Crystal & Space group & Case & Method & Remark & Specific surface energy [J m⁻²] \\
\hline
MgPb4Se5 & C2/m & (100) surface, 6.1 Å film & HISS+SOC & doubtful: it includes the strain energy of another functional's geometry & 0.30 \\
TiPt$_{7}$ & I4/mmm & (1 0 0) slab, 5.8 Å film & DFT-PBEsol & - & 2.43 \\
distrontium cerate & Pbam & (0 1 0) slab, 10.3 Å film & PET-OMat-S (machine-learned potential) & - & 0.78 \\
RuIr$_{5}$ & P4/mmm & (1 1 0) slab, 3.8 Å film & mBEEF & doubtful: it includes the strain energy of another functional's geometry & 3.21 \\
Ag$_{2}$Cr$_{2}$TiSe$_{6}$ & P$\bar{3}$1m & (10$\bar{1}$0) slab, 16.3 Å film & DFT-r2SCAN & - & 0.62 \\
YIn$_{6}$ & P4/nbm & (1 0 1) slab, 7.7 Å film & DFT-PBEsol & - & 0.56 \\
Ca$_{3}$Ga$_{4}$Al$_{2}$ & C2/m & (0 1 0) slab, 8.8 Å film & DFT (LDA) & doubtful: it includes the strain energy of another functional's geometry & 1.15 \\
TiNi$_{2}$Cu & Pmmn & (1 0 0) slab, 6.3 Å film & DFT-PBEsol & - & 2.13 \\
MgZrNi$_{2}$ & Amm2 & (0 1 0) slab, 10.1 Å film & r2SCAN+rVV10 & - & 1.94 \\
Y$_{6}$As$_{5}$Bi & C2/m & (0 1 0) slab, 6.2 Å film & DFT-r2SCAN & - & 1.62 \\
TiPt$_{2}$Cu & P4/mmm & (1 1 0) slab, 11.4 Å film & TM & doubtful: it includes the strain energy of another functional's geometry & 1.86 \\
copper germanium selenide & Cmc2$_{1}$ & (1 0 0) slab, 5.8 Å film & DFT-PBEsol & - & 0.29 \\
Rb$_{2}$TiF$_{5}$ & Immm & (1 0 0) slab, 10.0 Å film & DFT-HSE06 & doubtful: it includes the strain energy of another functional's geometry & 0.36 \\
Ag2 Cu1 Se4 Sn1(100) & I-42m & 14.2 Å film & r2SCAN+D3(BJ) & - & 0.69 \\
MgAl2B6 & P6/mmm & (10-10) surface, 13.6 Å film & DFT-HSE06 & doubtful: it includes the strain energy of another functional's geometry & 2.97 \\
ZrPd2Cu & Pmmn & (100) surface, 6.8 Å film & r2SCAN+SOC & doubtful: it includes the strain energy of another functional's geometry & 1.63 \\
Pd$_{7}$Cu$_{4}$Ga & P$\bar{3}$m1 & (10$\bar{1}$0) slab, 7.3 Å film & HISS & doubtful: it includes the strain energy of another functional's geometry & 1.49 \\
Co$_{4}$PdNi & P3m1 & (11$\bar{2}$0) slab, 7.6 Å film & DFT-PBEsol & - & 2.48 \\
Ru$_{2}$Rh$_{2}$NiAl$_{5}$ & P4mm & (1 1 0) slab, 6.3 Å film & DFT-r2SCAN & - & 2.22 \\
RbNa$_{2}$Bi & Fm$\bar{3}$m & (1 1 0) slab, 14.1 Å film & DFT-PBEsol & - & 0.33 \\
Ge2 Rh2 U1(100) & P4/nmm & 6.2 Å film & DFT-HSE06 & not the ground state; doubtful: it includes the strain energy of another functional's geometry & 1.54 \\
SrAuP & I4$_{1}$md & (1 0 0) slab, 6.4 Å film & DFT-PBEsol & - & 0.99 \\
Rh$_{5}$Al & Cmmm & (0 1 0) slab, 11.4 Å film & DFT-PBEsol & - & 2.63 \\
lanthanum niobate & P2/c & (0 1 0) slab, 11.3 Å film & HSEsol+SOC & doubtful: it includes the strain energy of another functional's geometry & 1.18 \\
niobium diphosphide & C2/m & (0 1 0) slab, 9.7 Å film & DFT (LDA) & doubtful: it includes the strain energy of another functional's geometry & 2.14 \\
La$_{3}$Rh$_{2}$PtSn$_{3}$ & P$\bar{6}$2m & (10$\bar{1}$0) slab, 12.9 Å film & vdW-DF2 & doubtful: it includes the strain energy of another functional's geometry & 0.81 \\
V$_{6}$Mo & C2/m & (1 0 0) slab, 17.8 Å film & DFT-r2SCAN & - & 3.04 \\
Fe$_{5}$Co$_{2}$ & R$\bar{3}$m & (10$\bar{1}$1) slab, 10.1 Å film & vdW-DF2 & doubtful: it includes the strain energy of another functional's geometry & 2.17 \\
BeCdSe$_{2}$ & I$\bar{4}$2d & (1 1 0) slab, 4.0 Å film & PET-OMat-S (machine-learned potential) & - & 0.27 \\
ordered TiW$_{0.5}$Mo$_{0.5}$C$_{2}$ & R3m & (11$\bar{2}$0) slab, 6.1 Å film & r2SCAN+rVV10+SOC & doubtful: it includes the strain energy of another functional's geometry & 3.26 \\
Ca$_{2}$Pd$_{2}$Ag & Immm & (1 0 0) slab, 4.5 Å film & DFT-r2SCAN & - & 1.00 \\
La$_{6}$RhCo$_{2}$ & P$\bar{3}$1m & (11$\bar{2}$0) slab, 10.4 Å film & r2SCAN+rVV10 & - & 0.97 \\